Calculated properties

In the lab, Si (Fd-3m) shows a defect level above the valence band of 0.071 eV (for Ga, acceptor, substitutional). In the lab, Si (diamond, Fd-3m) shows a defect level above the valence band of 0.074 eV (for Ga, acceptor). When Ga_Si in Si (silicon) is calculated with HSE06 (remark: may be too deep; not checked against measurements), the E(0/-1) - E_VBM is 0.20 eV and the E_CBM - E(0/-1) is 0.94 eV.
When Ag_Ta in B-tantalum pentoxide is calculated with HSE06 (remark: not converged with the cell's size; less sure for a partly filled d or f shell; the carriers may be the host's own; a charge may not be stable; the host's gap is unsure), the E(+4/+3) - E_VBM is 0.71 eV and the E_CBM - E(+4/+3) is 4.05 eV.
When interstitial Mn in zinc-blende SiGe in F-43m (an ordered alloy, in its lowest form at each charge) is calculated with DD-r²SCAN (remark: the spin is unsure; not checked against measurements), the E(+1/0) - E_VBM is 0.79 eV, the rate of change with pressure of E_T − E_V for the (+1/0) level is -23 meV/GPa and the ∂(E_CBM − ε(+1/0))/∂P is 6 meV/GPa.
We ran G₀W₀@r²SCAN + r²SCAN relaxation energies on Au_Ga in GaN (gallium nitride) (remark: spin-orbit coupling matters here, and is left out; less sure for a partly filled d or f shell; the host's gap may be too narrow; not converged with the cell's size; not checked against measurements) and found that its E(-1/-2) - E_VBM is 2.37 eV.
We ran HSE06 on V_Si in alpha-quartz silica in P3221 (net spin 1 μB at charge -3 and 0 μB at charge -4, in a metastable form at charge -4) (remark: an unsure charge correction) and found that its E(-3/-4) - E_VBM is 5.61 eV and its E_CBM - E(-3/-4) is 2.21 eV.
When substitutional As on the N site (As_N) in freestanding monolayer h-BN is calculated with rev-vdW-DF2 (remark: the electrons may not be bound; such values missed their lab check), the E(0/-1) - E_VBM is 4.77 eV and the vacuum-aligned ε(0/-1) is -1.20 eV.
We ran HSE06 on substitutional P at one Se site next to a vacant Se site in the same Se plane of freestanding single-layer 2H-WSe2 (remark: depends on the cell's size; such values missed their lab check) and found that its E(+1/0) - E_VBM is -0.27 eV, its E_CBM - E(+1/0) is 2.34 eV and its vacuum-aligned ε(+1/0) is -5.74 eV.
When Cl on C's site in C in Fd-3m (in its lowest form at each charge) is calculated with DD-r²SCAN (remark: the spin is unsure), the E(0/-1) - E_VBM is 4.21 eV, the rate of change with pressure of E_T − E_V for the (0/-1) level is 3 meV/GPa and the ∂(E_CBM − ε(0/-1))/∂P is 3 meV/GPa.
We ran DD-RSH-CAM on Sb_Zn in ZnTe (zinc telluride) (remark: spin-orbit coupling matters here, and is left out; a lower state may be missing; a charge may not be stable) and found that its E(-2/-3) - E_VBM is 2.50 eV and its E_CBM - E(-2/-3) is 0.31 eV.
We ran r²SCAN with HSE06 band edges on Pt on Al's site in CuAu-ordered GaAlAs2 in P-4m2 (an ordered alloy) (remark: spin-orbit coupling matters here, and is left out; less sure for a partly filled d or f shell; a charge may not be stable) and found that its E(+2/+1) - E_VBM is 0.10 eV, its E_CBM - E(+2/+1) is 1.75 eV, its E(-1/-2) - E_VBM is 1.56 eV and its E_CBM - E(-1/-2) is 0.29 eV.
We ran HSE06 on Ru_Zn in ZnSe (zinc selenide) (remark: less sure for a partly filled d or f shell; the host's gap may be too narrow) and found that its E(+2/+1) - E_VBM is 0.32 eV, its E_CBM - E(+2/+1) is 2.10 eV, its E(+1/0) - E_VBM is 0.96 eV, its E_CBM - E(+1/0) is 1.46 eV, its E(0/-1) - E_VBM is 1.67 eV and its E_CBM - E(0/-1) is 0.76 eV.
When H adatom on free-standing monolayer MoSi2N4 is calculated with r²SCAN+rVV10 + spin-orbit coupling (remark: depends on the cell's size; one charge is never the lowest in HSE06 (negative U); such values missed their lab check), the E(0/-1) - E_VBM is 0.65 eV, the E_CBM - E(0/-1) is 1.26 eV and the vacuum-aligned ε(0/-1) is -4.83 eV.
We ran r2SCAN on F_O in cubic scandium oxide in Ia-3 (in its lowest form at each charge) (remark: one charge would lose its carrier to a band; not checked against measurements) and found that its E(0/-1) - E_VBM is 4.54 eV, its rate of change with pressure of E_T − E_V for the (0/-1) level is 20 meV/GPa and its ∂(E_CBM − ε(0/-1))/∂P is -12 meV/GPa.
When Mg on Al's site in α-AlF3 in R-3c is calculated with r²SCAN with HSE06 band edges + a polaron self-interaction correction (remark: the host's gap may be too narrow; this method missed its lab check), the E(0/-1) - E_VBM is 3.17 eV and the E_CBM - E(0/-1) is 7.35 eV.
We ran DD-RSH-CAM on In_C in 3C-silicon carbide (remark: a charge may not be stable; an unsure finite-size correction; this method missed its lab check) and found that its E(+5/+4) - E_VBM is 0.06 eV and its E_CBM - E(+5/+4) is 2.38 eV.
We ran HSE06 on Si_Mo point defect in suspended monolayer 2H-MoS2 (remark: such values missed their lab check) and found that its E(-1/-2) - E_VBM is 2.00 eV, its E_CBM - E(-1/-2) is 0.22 eV and its vacuum-aligned ε(-1/-2) is -4.37 eV.
When one N atom replacing one O atom in amorphous In-Ga-Zn oxide (In:Ga:Zn atomic ratio 10:1:1) (at an O site originally bonded to In at 2.11 Å, In at 2.18 Å, In at 2.20 Å, In at 2.44 Å) is calculated with HSE06 (remark: a learned potential made the glass; not checked against measurements, and a related check on crystals missed; one site in one model), the E(+1/-1) - E_VBM is 1.82 eV.
When interstitial Zn in ferroelectric LiTaO3 in R3c is calculated with DD-RSH-CAM (remark: a lower state may be missing; the guest may have taken a host atom's site; this method missed its lab check), the E(+2/+1) - E_VBM is 5.92 eV and the E_CBM - E(+2/+1) is 0.70 eV.
We ran r²SCAN with HSE06 band edges on interstitial Fe in zinc-blende GaAs in F-43m (remark: a lower state may be missing; spin-orbit coupling matters here, and is left out; less sure for a partly filled d or f shell; a charge may not be stable) and found that its E(+2/+1) - E_VBM is 0.14 eV and its E_CBM - E(+2/+1) is 1.22 eV.
We ran HISS on S_N in β-silicon nitride in P63/m (on the N site with 3 Si neighbours at a mean 1.74 Å, net spin 1 μB at charge -2 and 0 μB at charge -3, in a metastable form at charge -2) (remark: it has rearranged away from the named sites; one charge is never the lowest (negative U); this method missed its lab check) and found that its E(-2/-3) - E_VBM is 4.73 eV and its E_CBM - E(-2/-3) is 1.89 eV.
We ran rev-vdW-DF2 on the Se adatom defect in free-standing monolayer WS2 (2H phase) (remark: such values missed their lab check) and found that its E(0/-1) - E_VBM is 2.17 eV, its E_CBM - E(0/-1) is -0.31 eV and its vacuum-aligned ε(0/-1) is -3.76 eV.
We ran G₀W₀@r²SCAN + r²SCAN relaxation energies on Ti_i in MgO (magnesium oxide) (remark: a lower state may be missing; the guest may have taken a host atom's site; less sure for a partly filled d or f shell; an unsure finite-size correction; the host's gap may be too narrow; not converged with the cell's size; not checked against measurements) and found that its E(+4/+3) - E_VBM is 2.50 eV.
We ran HSE06 on r²SCAN geometries on an extra Zn atom in densified amorphous SiO2 (mean over cells' lowest sites) (remark: not checked against measurements; the glass is a bond-switching model) and found that its E(+2/0) - E_VBM is 3.60 eV.
We ran r2SCAN on C_i in monoclinic hafnium oxide in P21/c (in its lowest form at each charge) (remark: not checked against measurements) and found that its E(+4/+2) - E_VBM is 1.42 eV, its rate of change with pressure of E_T − E_V for the (+4/+2) level is 15 meV/GPa and its ∂(E_CBM − ε(+4/+2))/∂P is -10 meV/GPa.